Compound, Space group, System, Method, Result, measured
Sr2LaTaO6, P21/c, -, r²SCAN, bulk modulus 134 GPa, -
PbSnTe2, R-3m, -, HSE, calculated energy band gap 0.66 eV, -
beta1-Cu3Al, -, -, r²SCAN, atomic volume 12.1 Å³/atom, -
Au2Sn3S4, R-3m, (10-14) surface, r²SCAN+rVV10, surface energy 0.18 J m-2, -
MgNi5As4, P41, -, r²SCAN+rVV10, ΔE_f -0.26 eV atom⁻¹, -
cubic Y2O3, -, -, "diffusion Monte Carlo on cohesion (with LDA's fixed nodes, against r²SCAN)", DMC correction to the cohesive energy 0.08 eV atom⁻¹, -
Sr3Au2O4, P-3m1, -, r²SCAN, net magnetization 0.00 μ_B/atom, -
Sb14B19N19Te14S7, P3, -, r²SCAN+rVV10, atomic volume 19.9 Å³/atom, -
Na11LiCd6Ge6S24, P1, -, r²SCAN+rVV10, calculated energy band gap 2.76 eV, -
Ca4HfAs4, Cm, -, r²SCAN, ρ_calc 4.55 g/cm^3; formation energy ΔE_cp relative to the most competing phases 46 meV atom⁻¹; cohesive energy 4.23 eV atom⁻¹; electronic density of states at the Fermi level N(E_F) 0.08 per eV per atom, -
TiCu3P2, P4/nmm, -, r²SCAN+rVV10, ΔE_f -0.45 eV atom⁻¹, -
SrRu2S5, Pmn21, -, r²SCAN, net magnetization 0.00 μ_B/atom, -
Cd3P2, R-3, -, r²SCAN, ρ_calc 5.55 g/cm^3; formation energy ΔE_cp relative to the most competing phases 74 meV atom⁻¹; cohesive energy 2.08 eV atom⁻¹, "Cd3P2 (P42/nmc): density 5.6 g/cm³ (300 K, X-ray)"
NbVSe6, Pm, (100) surface, r²SCAN+rVV10, surface energy 0.20 J m-2, -
Fe8NiRh7, Pm-3m, -, r²SCAN, maximum magnetic moment on an individual atom 3.39 Bohr magnetons; spontaneous magnetization 1.89 T; absolute value of the spin polarization at E_F 83 %; E(lowest non-FM order) − E(FM) 48 meV per magnetic atom, -
Mg2ZnP2, P3m1, (01-11) surface, r²SCAN, surface energy 0.60 J m-2, -